## tetragonal AlMo₄Nb₅ [P4/mmm]
PBEsol results
elastic constant C33: 319.3 GPa
elastic constant C44: 63.19 GPa
Poisson's ratio (Hill average): 0.333
longitudinal speed of sound in a polycrystal: 5.944 km/s
transverse speed of sound in a polycrystal: 2.971 km/s
elastic Debye temperature: 390.9 K

## hexagonal Pd₂BaGe [P6₃/mmc]
PBEsol results
elastic constant C33: 94.33 GPa
elastic constant C44: 12.52 GPa
Poisson's ratio (Hill average): 0.343
longitudinal speed of sound in a polycrystal: 3.614 km/s
transverse speed of sound in a polycrystal: 1.766 km/s
elastic Debye temperature: 208.2 K

## tetragonal CoFeBaP₂ [I4̄m2]
r2SCAN results
elastic constant C33: 142.2 GPa
elastic constant C44: 56.14 GPa
Poisson's ratio (Hill average): 0.226
longitudinal speed of sound in a polycrystal: 5.680 km/s
transverse speed of sound in a polycrystal: 3.380 km/s
elastic Debye temperature: 428.2 K

## Sc4CS3 [I4/mmm]
PBEsol results
elastic constant C33: 241.4 GPa
elastic constant C44: 61.97 GPa
Poisson's ratio (Hill average): 0.215
longitudinal speed of sound in a polycrystal: 7.740 km/s
transverse speed of sound in a polycrystal: 4.663 km/s
elastic Debye temperature: 608.8 K

## tetragonal GaRh₆Mo [P4/mmm]
r2SCAN results
elastic constant C33: 410.4 GPa
elastic constant C44: 185.1 GPa
Poisson's ratio (Hill average): 0.281
longitudinal speed of sound in a polycrystal: 6.168 km/s
transverse speed of sound in a polycrystal: 3.402 km/s
elastic Debye temperature: 469.6 K

## rhombohedral Co₆Nb₂Ta₅ [R3̄m]
PBEsol results
elastic constant C33: 420.0 GPa
elastic constant C44: 91.66 GPa
Poisson's ratio (Hill average): 0.295
longitudinal speed of sound in a polycrystal: 5.482 km/s
transverse speed of sound in a polycrystal: 2.956 km/s
elastic Debye temperature: 409.1 K

## Pt4Cu3Sn [I4/mmm]
PBEsol results
elastic constant C33: 254.1 GPa
elastic constant C44: 89.47 GPa
Poisson's ratio (Hill average): 0.357
longitudinal speed of sound in a polycrystal: 4.392 km/s
transverse speed of sound in a polycrystal: 2.071 km/s
elastic Debye temperature: 286.6 K

## hexagonal InPt₂Ca [P6₃/mmc]
PBEsol results
elastic constant C33: 149.8 GPa
elastic constant C44: 39.41 GPa
Poisson's ratio (Hill average): 0.339
longitudinal speed of sound in a polycrystal: 3.757 km/s
transverse speed of sound in a polycrystal: 1.855 km/s
elastic Debye temperature: 228.8 K